{"formula": "Cl2MnN3SSe", "sg": "P-1, triclinic", "xc": "r2SCANh", "highest spin moment of any atom [Bohr magnetons]": 2.724}
{"formula": "MnNi6", "sg": "R-3m", "xc": "DFT-r2SCAN", "cell volume per atom [Å3/atom]": 11}
{"formula": "Cl", "sg": "I-43m", "xc": "HSE06+D3", "conduction-band effective mass [mₑ]": 1.11}
{"formula": "ordered Hg0.2Zn0.8Se0.2Te0.8", "sg": "Cm, monoclinic", "case": "at 4.5 GPa", "xc": "DFT-PBEsol", "cell volume per atom [Å3/atom]": 26}
{"formula": "Ti2SnSe6", "sg": "C2/m", "xc": "DFT-HSE06", "calculated band gap Eg [eV]": 0.5}
{"formula": "PbCdSn2S4", "sg": "Imma", "xc": "PET-OMat-S (machine-learned potential)", "lowest zone-centre optic mode frequency (negative when imaginary) [cm^-1]": -27.38}
{"formula": "CGe2MoWY2", "sg": "Cm, monoclinic", "case": "+3% uniaxial deformation along [001], cell otherwise fixed", "xc": "PET-OMAD-S (machine-learned potential)", "strain-induced change in total energy [meV/atom]": 8.686, "uniaxial tensile stress (negative in compression) [GPa]": 5.120}
{"formula": "Al3P2Sb", "sg": "Immm", "case": "on the lattice of Al3As2Sb", "xc": "DFT-PBEsol", "mean density of states in a window of roughly ±0.2 eV centred on EF [states/eV per atom]": 0.294}
{"formula": "AlCs2FH4", "sg": "P4/mmm, tetragonal", "xc": "HSE06+BSE", "lowest direct exciton binding energy [eV]": 1.026}
{"formula": "orthorhombic LaTiO3", "sg": "Pnma", "case": "+4.5% shear strain between [010] and [001]", "xc": "DFT-r2SCAN", "average nearest-neighbor distance [Å]": 2.101, "distance from lanthanum to the closest atom in its first coordination shell [Å]": 2.470, "distance from La to its farthest first-shell neighbor [Å]": 2.782}
{"formula": "ordered YIn0.5Al0.5N2", "sg": "C2/m, monoclinic", "xc": "DFT-PBEsol", "lowest zone-centre optic mode frequency (negative when imaginary) [cm^-1]": 110.5, "average electronic part of the relative permittivity": 8.329, "n_avg (long-wavelength limit, mean over directions)": 2.886}
{"formula": "AgAlO2", "sg": "P63/mmc", "case": "+1.2% biaxial strain in the (11-20) plane", "xc": "HSE06+BSE", "median ħω of optical transitions [eV]": 5.189}